Computed values

| Formula | Space group | System | Theory | Result |
|---|---|---|---|---|
| Rb5I3BrCl | R3m | - | the RPA on the volume (on PBEsol's orbitals) | V_0 (RPA) 43.93 Å3/atom |
| LiAsO3 | R3c, No. 161 | no spin | GGA-PBE | enthalpy of formation -1.4 eV atom⁻¹ |